First-principles data

formula	symmetry	case	theory	remark	result
the gas-phase protolysis Nb((CH3)3CN)(N(CH3)2)3 + CH3OH → Nb((CH3)3CN)(N(CH3)2)2(CH3O) + HN(CH3)2	-	-	transition-state theory with Eckart tunneling on ωB97M-V//ωB97X-D3(BJ)	this method missed its lab check on rates; overstated, as the saddle lies below the reactants	log10 of the reaction probability per collision (100 °C, high-pressure limit) -2.7; log10 of the reaction probability per collision (200 °C, high-pressure limit) -3.3; log10 of the reaction probability per collision (300 °C, high-pressure limit) -3.7; log10 of the reaction probability per collision (400 °C, high-pressure limit) -4.0
wurtzite AlN with Mg on 16.7% of the cation sites and Hf on 16.7% of the cation sites	-	(0001) film at 0% biaxial strain, one quasi-random Al32Mg8Hf8N48 cell, lowest unconstrained path found for polarization reversal in 48 formula units	HSE06 on r2SCAN+rVV10 geometries	not checked against measurements	switching barrier 61.0 meV per formula unit
alpha-quartz SiO2	P3_221	Ge_Si–Sn_Si pair, charge -1, spin 1/2, about C1 symmetry, nucleus: O with 1 Si at 1.61 Å and 1 Ge at 1.75 Å, 3.33 Å from the atom with the most spin	DFT-HSE06	a lower, rearranged state exists	principal ¹⁷O hyperfine value (smallest in size) -33.1 MHz; principal ¹⁷O hyperfine value (middle in size) -33.5 MHz; principal ¹⁷O hyperfine value (largest in size) -39.0 MHz; core-polarization part of the isotropic ¹⁷O hyperfine coupling 0.42 MHz
In-Ga-O in the amorphous phase (In:Ga at. ratio 1:5)	-	O atom (bonded to 2 In and 2 Ga at 1.96 to 2.31 Å), quenched structure 7, no defects	HSE06 on r2SCAN geometries	such values missed their lab check; a learned potential made the glass	quadrupole coupling C_Q of ¹⁷O 3.45 MHz
amorphous In-Zn oxide (In:Zn = 1:5)	-	O atom (of a hydroxyl; neighbours Zn at 1.97 Å (which has 4 O), Zn at 2.01 Å (4 O), Zn at 2.06 Å (4 O); H at 1.006 Å; 1.01 Å from the defect) at interstitial H (charge +1; as a hydroxyl; nearest metals Zn at 2.2 Å, Zn at 2.3 Å, Zn at 2.4 Å, Zn at 2.5 Å and Zn at 2.6 Å)	r2SCAN with a full core hole	such values missed their lab check; a learned potential made the glass	shift of the onset of the O K-edge absorption (relative to the same atom without the defect) 1.94 eV; shift of the centroid of the O K-edge absorption (relative to the same atom without the defect) 0.98 eV
am-Ta2O5 with a surface OH concentration of 4.7 per nm²	-	Al atom (in C4H10AlO; bonded to O and C, and to 2 O of the surface) of the adsorbed product of the step O-H* + AlMe2(OiPr) → O-AlMe(OiPr)* + CH4, 0.79 nm⁻² coverage	r2SCAN+rVV10	one small patch, and a learned potential made the glass; the surface is metastable, as it has a lower form; the product may have lower forms	bond length Al-O 1.74 Å; bond length Al-C 1.94 Å; shortest bond length Al-O (to the surface) 1.82 Å; longest bond length Al-O (to the surface) 1.84 Å; height above the adsorbate-free surface's top heavy atom -0.1 Å
amorphous Al2O3 with fluorine, reconstructed	-	one impact of a neutral 15 eV Ar atom, incident along the surface normal, on a trajectory passing 1.32 Å from the F atom 0.7 Å above the top and 1.45 Å from the Al atom 0.5 Å below the top, substrate at 0 K	r2SCAN molecular dynamics	not checked against measurements; one trajectory, not a mean; a learned potential made the glass	number of the slab's bonds left broken 0.00
reaction Rh(acac)(cod)* → Rh(cyclo[CH2CH2CHCHCH2CHCHCH])(acac)* + H* on Rh(111) precovered with 15.9 Zn per nm²	-	1.57 nm² cell, acac: acetylacetonate, cod: 1,5-cyclooctadiene	RPBE//rev-vdW-DF2	-	energy of the transition state relative to the gas-phase reactant 3.15 eV
praseodymium-doped ZrO2, antipolar orthorhombic phase (Pbca), 6.25% of cation sites doped, 1.56% of oxygen sites vacant as compensation	-	zero pressure, one Zr30Pr2O63 SQS	DFT-PBEsol	not checked against measurements	energy relative to the polar Pca21 phase -4.8 meV per formula unit
W(110) surface reaction step WOF4(s) + Si(CH3)3(s) → WOF3(s) + SiF(CH3)3(s), with (s) denoting an adsorbed surface species	-	-	optB88-vdW//rev-vdW-DF2	this method puts whole depositions too far uphill	reaction energy (each species adsorbed separately) -0.48 eV
palladium interstitial in amorphous HfO2	-	total charge +2, E_F halfway between the band edges, sample mean over cells with the metal at each cell's lowest-energy site	r2SCAN+rVV10 on r2SCAN geometries	not checked against measurements; a learned potential made the glass; the glass settled further in some cells	solution energy (against bulk Pd) 2.40 eV; solution energy (against a free Pd atom) -2.04 eV
Ru(0001), with a full layer of H in fcc hollows	-	N atom (bonded to 2 C and Si) of intact adsorbed SiH3(NEt2), coverage 0.99 per nm²	r2SCAN ΔSCF on r2SCAN+rVV10 geometries	its lab check passed, but had no case like this	core-level N 1s binding energy (from the Fermi level, calibrated to one measured line) 398.15 eV
Si3Ge in the P-4m2 structure with 0.521% substitution of Si by Al (1.9×10²⁰ cm⁻³)	-	ordered alloy, periodic array of neutral dopants, site beside 2 Si and 2 Ge, at the undoped r2SCAN lattice, a competing form, moved to the site beside 4 Si, site symmetry -42m	DFT-r2SCAN	not checked against measurements	energy relative to the preferred form with site symmetry mm2 0.18 eV; mean nearest-neighbor distance of Al 2.420 Å; displacement of Al from the lattice site 0.00 Å
diamond cubic Si	Fd-3m	In on Si's site next to interstitial Ni, net spin 1 μB at charge 0 and 0 μB at charge -1, in a metastable form at charge -1	DFT-HSE06	-	mass-weighted displacement ΔQ between the charge states (0/-1) 1.46 amu^½ Å; largest displacement of an atom between the charge states (0/-1) 0.15 Å
shorted FeCAP made of (001)-oriented Pca21 Hf0.5Zr0.5O2 and Ni(111) electrodes	-	ferroelectric: ordered alloy, 8 cation layers, single domain, electrodes: FCC Ni strained to the ferroelectric, interfaces: abrupt, polarization reference: cubic fluorite	PBEsol on r2SCAN+rVV10 geometries	not checked against measurements	out-of-plane electric field in the film (negative if it opposes the polarization) 3.8 MV/cm
MgZnO2 (Pmc2₁) containing 6.6×10²⁰ cm⁻³ Mo dopants on Zn sites (Mo occupancy of 3.12% of the Zn sites)	-	ordered alloy, periodic array of neutral dopants, at the undoped r2SCAN lattice, site symmetry 1, no spin-orbit coupling	DFT-r2SCAN	not checked against measurements; another form is close in energy, and other methods may prefer it; one dopant per cell can't show mixed charge states	number of free electrons per dopant 1
ZnO	-	N_O–Li_i pair, charge +1, spin 1/2, about Cs symmetry, nucleus: O with 4 Zn at 1.93 to 2.00 Å, 3.14 Å from the atom with the most spin	DFT-HSE06	-	isotropic ¹⁷O hyperfine coupling a -11.7 MHz; axial ¹⁷O hyperfine coupling b (A∥ = a + 2b) -6.56 MHz; quadrupole coupling eQVzz/h of ¹⁷O 0.34 MHz; field-gradient asymmetry η 0.81; net spin on the atom (in its Voronoi cell) 0.036 electrons; net s spin on the atom (in its PAW sphere) 0.002 electrons
reaction of H3O⁺(aq) with the Ga2O3 model cluster Ga(OH)2(H2O)-OGa(OH)2(H2O) that hydrolyzes the Ga–O bond	-	explicit solvation by 3 extra waters, 1 molar etchant, hydrolytic mechanism	LC-ωPBE-D3(BJ)/SMD//B3LYP-D4	this method missed its lab check; the change with temperature is unreliable; the metal has fewer neighbors than in many solids, so may react far more easily than its film; the metal may hold too few waters; ωB97M-V's barriers on metals are below measured ones; forms with a further bridge, which can be much lower, were left out	log10 of the Eyring rate per bond in s⁻¹ (160 °C, 1 mol/L of etchant) 5.8
SiH2 adsorbed on Ni-terminated δ-Ni2Si(100) (axes b < a < c) precovered with 2.9 PF3 per nm²	-	1.05 nm² surface supercell	r2SCAN+rVV10//rev-vdW-DF2	the same calculation in rev-vdW-DF2 missed its lab check on clean surfaces; the layer rearranges into a higher form than its reference, and a lower one may exist	formation energy (against SiH4(g) and H2(g)) -1.17 eV; change in adsorption energy from the clean surface (positive if weaker) 0.26 eV
the gas-phase abstraction Pt(CH3)2(cod) + NH2 → Pt(CH2)(CH3)(cod) + NH3	-	cod: 1,5-cyclooctadiene	ωB97X-D3(BJ)	-	reaction entropy at 298 K and 1 bar 5.3 J/(mol K); zero-point contribution to the reaction enthalpy 5.6 kJ/mol
AuAl2	Fm-3m	suspended 0.77 nm diameter [110]-oriented nanowire, longitudinal transport at 300 K, one 11-atom Al7Au4 unit per period	DFT-r2SCAN	not checked against measurements	ballistic conductance 4.55 G₀; ballistic conductance per cross-sectional area 0.754 ×10¹⁵ S/m²; ratio to the bulk's ballistic conductance per area 1.06; ratio to the bulk's conductivity (at the same constant relaxation time) 0.954
amorphous In-Ga oxide (In:Ga = 3:1)	-	O atom (bonded to 2 In and 1 Ga; to 3 In and 1 Ga without the defect; 3.27 Å from the defect) at interstitial H (charge +1; as a hydroxyl; nearest metals In at 2.7 Å, In at 2.7 Å, In at 2.8 Å, In at 2.9 Å and In at 3.0 Å)	HSE06 on r2SCAN geometries	such values missed their lab check; a learned potential made the glass; includes a lasting rearrangement of the glass	quadrupole coupling C_Q of ¹⁷O 5.03 MHz
HfZrO4	Pc	C_O–N_O pair, polar orthorhombic phase, Hf and Zr in alternate (001) planes, charge 0, spin 1/2, on the O site with 2 Hf and 2 Zr at a mean 2.19 Å and the O site with 2 Hf and 2 Zr at a mean 2.19 Å, about C1 symmetry, nucleus: Zr with 6 O at 2.01 to 2.77 Å, 1 N at 2.17 Å and 1 C at 2.20 Å, 2.2 Å from the atom with the most spin	PBEsol on HSE06 geometries	-	quadrupole coupling eQVzz/h of ⁹¹Zr 63.5 MHz; net spin on the atom (in its Voronoi cell) 0.011 electrons
stibnite Sb2S3	Pnma	Ba on Sb's site, on the 4c site with 6 S neighbours at a mean 2.84 Å, with the pure elements as reservoirs	r2SCAN+rVV10 with HSE06 band edges	not checked against measurements	formation energy with Fermi level in mid gap -4.16 eV; most stable charge with Fermi level in mid gap -1 e
LaCl3 (10-10)	-	reaction La* + 3 Cl* + 2 CH3OH(g) → La vacancy + LaCl(OCH3)2(g) + 2 HCl(g) at a top La atom (originally bonded to 8 Cl), surface unit cell of 1.96 nm²	RPBE//r2SCAN+rVV10	r2SCAN+rVV10 missed its lab check on which materials etch	overall reaction energy per atom removed 3.19 eV
monoclinic ZrO2	P21/c	Pt on Zr's site, charge -3, spin 1/2, about C1 symmetry, nucleus: Zr with 7 O at 2.08 to 2.31 Å and 1 Pt at 2.79 Å, 2.79 Å from the atom with the most spin	DD-PBE0 on HSE06 geometries	this charge is never the stable one	net spin on the atom (in its Voronoi cell) 0.007 electrons
a-InGaZnO (In:Ga:Zn = 3:1:2) with one O atom replaced by N	-	O site with Zn–O bonds of 1.93 and 2.22 Å and In–O bonds of 2.17 and 2.26 Å before substitution	DFT-r2SCAN	a learned potential made the glass; not checked against measurements, and a related check on crystals missed; the RPA puts such levels lower in energy; one site in one model; includes a lasting rearrangement of the glass	transition level below conduction band (+1/-1) 0.24 eV
gas-phase dissociation GaMe(NiPr2)⁺ → GaMe + NiPr2⁺ (rearranged)	-	-	ωB97M-V//ωB97X-D3(BJ)	not checked against measurements	dissociation energy at 0 K 0.58 eV
amorphous 1:2:1 indium-gallium-zinc oxide	-	Ga atom (bonded to 4 O at 1.80 to 1.88 Å), quenched structure 8, no defects	DFT-r2SCAN	such values missed their lab check; a learned potential made the glass; the sign means little, as η is near 1	quadrupole coupling C_Q of ⁷¹Ga -19.6 MHz; field-gradient asymmetry η 0.94
reaction MoCp2Cl2* + Si(CH3)3* → MoCp2Cl* + SiCl(CH3)3* on Mo(110)	-	-	harmonic transition-state theory on rev-vdW-DF2	this method missed its lab check on barriers; an adsorbate's ring lies on the surface, and has nearly left its metal; the barrier may be far too high, as the path may not begin at the reactant's lowest pose	log10 of the backward rate constant in s⁻¹ (300 °C, per site at unit coverages) -27.4
Mg at the Σ3 (111)[1-10] symmetric tilt grain boundary in fcc Ir	-	one solute atom per 0.77 nm²	DFT-PBEsol	only its sign in r2SCAN was checked against measurements	Rice-Wang change in the work of separation per solute atom (negative if embrittling) (solute at its most stable site on either fracture surface) -0.64 eV
ZnO (wurtzite), Li content 25% and Al content 25% of cation sites	-	zero external stress, single Zn24Li12Al12O48 SQS cell, concerted ferroelectric switching via layered hexagonal geometry	DFT (LDA)	the same calculation in r2SCAN+rVV10 missed its lab check; real films switch at far lower fields	intrinsic coercive field from the path's steepest slope (forward) 13.7 MV/cm; intrinsic coercive field from the path's steepest slope (backward) 14.2 MV/cm